Compound  System  Method  Remark  Result
amorphous InGaZnO_x (In/Ga/Zn molar ratio 1/3/6)  O atom (bonded to 1 In, 2 Ga and 1 Zn; 2.43 Å from the defect) at an O vacancy (charge 0; the missing O was bonded to 2 In, 1 Ga and 1 Zn; nearest metals Zn at 1.8 Å, In at 1.8 Å, Ga at 2.3 Å, In at 2.6 Å and Zn at 3.3 Å)  HSE06 on r²SCAN geometries  such values missed their lab check; a learned potential made the glass; it may ionize in a larger cell  ¹⁷O quadrupolar coupling constant C_Q -3.05 MHz
splitting of CH3* into CH2* and H* on the (111) face of rhodium already carrying 6.0 CH3 per square nanometer  1.01 nm² cell  r²SCAN+rVV10//rev-vdW-DF2  the same calculation in rev-vdW-DF2 missed its lab check on clean surfaces' barriers; the search may have missed a lower arrangement of the layer; the slab's lower magnetic state isn't used  activation barrier relative to the adsorbed reactant 0.50 eV; transition-state energy relative to the separately adsorbed products 0.59 eV; ETS(covered) − ETS(clean), both relative to the gas phase 0.28 eV
amorphous InGaZnO4 of low density (5.53 g/cm³)  O atom (neighbours Ga at 1.84 Å (which has 4 O), Zn at 1.98 Å (4 O), In at 2.17 Å (5 O), Ga at 2.27 Å (5 O)), defect-free, quenched sample 1, 1 eV broadening, energy scale calibrated to ZnO's measured peak  r²SCAN with a full core hole  such values missed their lab check; a learned potential made the glass  O K-edge absorption threshold (taken at a cross-section of 0.25 Mb) 532.34 eV; O K-edge XAS centroid (528–548 eV) 539.02 eV; photon energy of the 1st of 3 absorption maxima at the oxygen K edge 533.8 eV; absorption peak position E_peak at the O K edge (peak 2 of 3) 539.1 eV; O K-edge photoabsorption peak location (no. 3 of 3) 542.7 eV
SiOCH, modeled as methylated amorphous SiO2 with 2.8 Si-CH3 and 1.4 OH per nm²  reaction O-H* + Ru(tmm)(CO)3 → O-Ru(CO)3(tmm·H)* (Ru(tmm)(CO)3 = tricarbonyl(trimethylenemethane)ruthenium) at a full inhibitor layer of butyltrihydroxysilane (bound by Si(nBu)(OH)3 → SiC4H11O3* + H*; 2.8 per nm²), less one molecule per cell,, 1.45 nm² cell  rev-vdW-DF2//r²SCAN+rVV10  not checked against measurements; a surface atom is drawn up, over an unknown barrier; one patch of a glass that a learned potential made; the slab may have a lower form  E(adsorbed products) − E(separated reactants) -0.15 eV